First-principles data

Na2MgSnSi4O12 (C2, No. 5) was studied in hybrid DFT (HSE06), where its theoretical smallest valence-to-conduction band separation at the same k-point equals 5.67 eV and its theoretical band gap with SOC equals 5.65 eV.
KSr2ScCu2Zn2 (P-6m2, No. 187) was studied in r2SCAN+rVV10, where its bulk modulus K equals 22 GPa.
the manganese iron antimonide Mn2Fe3Sb4 (P4_2/m, No. 84) was studied in DFT (r2SCAN), where its volume equals 20.0 A^3/atom.
Within hybrid DFT (HSE06), the actinium telluride AcTe2 (P2_1/c, No. 14) is found to have a theoretical smallest valence-to-conduction band separation at the same k-point of 1.09 eV and a theoretical band gap with SOC of 0.32 eV.
Ag16Cd8PtGe7S32 (P1, No. 1) was studied in r2SCANh, where its net magnetic moment μ equals 0.00 Bohr magnetons per atom.
Within DFT (r2SCAN), the lanthanum tin oxide La3SnO6 (R-3, No. 148) is found to have a bulk modulus K of 116 GPa.
the Y-Au compound Y2Au (Pnma, No. 62) was studied in DFT (r2SCAN), where its density equals 7.85 g cm⁻³, its energy relative to competing phases equals -46 meV/atom, its cohesive energy Ec equals 4.59 eV per atom and its total DOS at the Fermi energy equals 0.83 per eV per atom.
Li3Ag14HBr18 (P31m, No. 157) (no spin) was studied in r2SCAN+D4, where its theoretical smallest valence-to-conduction band separation at the same k-point equals 0.73 eV.